RPBE//r2SCAN+rVV10 run on α-cristobalite SiO2(101) with 4.9 single silanols per nm², reaction O-H* + VCp2 → O-V(C5H5)* + CpH (first ligand exchange), 1.63 nm² cell (remark: r2SCAN+rVV10 missed its lab check on barriers; a second program differs on some of this step's energies) finished: activation barrier (from the adsorbed state) = 1.21 eV, transition-state energy (relative to the separated reactants) = 1.51 eV, reverse barrier (from the adsorbed products) = 0.84 eV, overall barrier (largest rise from any state to a later one, desorption included) = 1.51 eV
r2SCAN run on NiAl (nickel monoaluminide) (Pm-3m), Sb diffusion via vacancies, from Sb_Ni plus V_Ni, ground-state pair has Sb moved to the Al sublattice, rich-limit chemical potentials from the elements or vanishing vacancy formation energy, competing compounds neglected (remark: this method missed its lab check; may not be converged with the cell's size; an upper bound; diffusion in real samples may be far faster) finished: activation energy of diffusion with equilibrium vacancies (Ni-rich) = 2.89 eV, activation energy of diffusion with equilibrium vacancies (Al-rich) = 1.84 eV
r2SCAN-D4//ωB97X-D3(BJ) run on gaseous Hf(OMe)4(NCMe), name: (acetonitrile)tetramethoxohafnium (remark: not checked against measurements; the ion may have a lower form) finished: adiabatic electron affinity = 0.51 eV
rev-vdW-DF2 on r2SCAN+rVV10 geometries run on single HF molecule on a pristine free-standing InSe monolayer (remark: r2SCAN+rVV10 missed its lab check on the few such cases measured; bonds of the sheet break open; the molecule splits and forms again on the way; partly strain, at r2SCAN+rVV10's lattice constant) finished: energy relative to the free gas (at the transition state for passing through) = 1.45 eV, barrier to pass through the sheet from its physisorption well = 1.60 eV
binary-encounter-Bethe (BEB) theory on G0W0 levels//ωB97X-D3(BJ) run on gaseous SiOBr2, name: dibromooxosilicon (remark: not checked against measurements) finished: total electron-impact ionization cross section at 100 eV = 11.6 Å², total electron-impact ionization cross section at 200 eV = 8.97 Å², total electron-impact ionization cross section at 500 eV = 5.16 Å², total electron-impact ionization cross section at 1000 eV = 3.10 Å²
RPBE run on a single Ti adatom on Ni(100) finished: distance to the nearest Ni atom (at the easiest hop's saddle) = 2.12 Å, height above the clean surface's outermost atom (at the easiest hop's saddle) = 1.52 Å, Bader charge (at the easiest hop's saddle) = 1.04 e, magnitude of its Hirshfeld spin moment (at the easiest hop's saddle) = 0.60 μB
harmonic transition-state theory on RPBE//rev-vdW-DF2 run on reaction Rh(cod)(Cp)* + H* → Rh(cod)* + CpH* on Rh(111) precovered with 10.2 H per nm², 1.57 nm² cell, cod: 1,5-cyclooctadiene (remark: a lower path may have been missed; only an estimate, as no saddle converged; may be too fast, as any rise to the separated fragments isn't counted) finished: log10 of the forward rate constant in s⁻¹ (200 °C, per site at unit coverages) = 5.4, log10 of the forward rate constant in s⁻¹ (300 °C, per site at unit coverages) = 6.7, log10 of the forward rate constant in s⁻¹ (400 °C, per site at unit coverages) = 7.5
r2SCAN+rVV10 run on amorphous Si2N2O surface with 1.7 NH2/nm², 3.4 OH/nm² and 3.4 NH/nm², etch step (*O)SiF3 + HF(g) + HF(g) → *OH + HF(g) + SiF4(g) (HF breaking the last Si-O back bond, with a second HF as the proton's relay; once the site has reacted with 2 HF; the site also has a dative bond to *NH2), reacting Si with initial Si–F 1.64, 1.64, 1.67 Å, Si–N 1.75 Å and Si–O 1.77 Å, 1.77 Å bond cleaved, 1.18 nm² supercell (remark: not checked against measurements; its edge-sharing tetrahedra may be unusually reactive; one patch of a glass that a learned potential made; one site of one small amorphous model; the by-product is still bonded; the reference surface relaxed to a lower form; the surface is metastable, as it has a lower form) finished: reaction energy (from the separated reactants to the adsorbed products, before desorption) = -1.11 eV, desorption energy of both gaseous products = 0.81 eV